DFT results

## Eu11Zn6As12 (C2/m)
r2SCAN+rVV10 results
electrons per atom (filled shells, Eu 5d): 1.7
electrons per atom (filled shells, Eu 4f): 6.9
band centre from the Fermi level (filled shells, Eu 4f): -0.38 eV
electrons per atom (filled shells, Zn 3d): 10
band centre from the Fermi level (filled shells, Zn 3d): -8.08 eV
electrons per atom (filled shells, As 4s): 1.5

## Rb2TlInF6 (Fm-3m)
DFT (r2SCAN) results
electrons per atom (filled shells, In 5s): 0.4
band centre from the valence band top (filled shells, In 5s): -5.87 eV
electrons per atom (filled shells, In 5p): 0.6
band centre from the valence band top (filled shells, In 5p): -4.12 eV
electrons per atom (filled shells, F 2p): 5.6
band centre from the valence band top (filled shells, F 2p): -3.15 eV

## K(NH3)2Cl (C2/c)
r2SCAN+rVV10 results
electrons per atom (filled shells, Cl 3p): 5.7
band centre from the valence band top (filled shells, Cl 3p): -0.48 eV

## La8As3PS4 (R-3m)
r2SCAN+rVV10 results
electrons per atom (filled shells, La 5d): 2.0
electrons per atom (filled shells, La 4f): 0.2
band centre from the Fermi level (filled shells, La 4f): -2.39 eV
electrons per atom (filled shells, As 4s): 1.4
band centre from the Fermi level (filled shells, As 4s): -10.49 eV
electrons per atom (filled shells, As 4p): 3.7

## MgAuP (P3m1)
DFT (r2SCAN) results
electrons per atom (filled shells, Au 5d): 9.5
band centre from the Fermi level (filled shells, Au 5d): -5.24 eV
electrons per atom (filled shells, P 3p): 4.4
band centre from the Fermi level (filled shells, P 3p): -3.73 eV

## Zr4IrCu (Cmmm)
DFT (r2SCAN) results
electrons per atom (filled shells, Zr 4d): 3.1
band centre from the Fermi level (filled shells, Zr 4d): -1.87 eV
electrons per atom (filled shells, Ir 5d): 8.0
band centre from the Fermi level (filled shells, Ir 5d): -3.34 eV
electrons per atom (filled shells, Cu 3d): 9.7
band centre from the Fermi level (filled shells, Cu 3d): -3.43 eV

## alpha-PbO2-type calcium chloride
r2SCAN+rVV10 results
electrons per atom (filled shells, Cl 3p): 5.8
band centre from the valence band top (filled shells, Cl 3p): -1.11 eV

## calcium hydride bromide (CaHBr) (P4/nmm)
r2SCAN+rVV10 results
electrons per atom (filled shells, H 1s): 1.7
band centre from the valence band top (filled shells, H 1s): -1.14 eV
electrons per atom (filled shells, Br 4p): 5.7
band centre from the valence band top (filled shells, Br 4p): -1.84 eV